Calculated properties

crystal	case	method	remark	activation barrier (from the adsorbed state) [eV]	transition-state energy (relative to the separated reactants) [eV]	reverse barrier [eV]	overall barrier (largest rise from any state to a later one) [eV]
bare Si0.75Ge0.25(001)-2×1 surface, epitaxially strained to silicon (−1.0%)	reaction SiH2Cl2(g) → SiHCl2* + H* (dissociative adsorption) at the two atoms of one dimer (bare Si and bare Si), 2.36 nm² simulation cell	RPBE//r²SCAN+rVV10	r2SCAN+rVV10 missed its lab check on barriers; one random arrangement of the alloy	0.32	0.59	2.09	0.59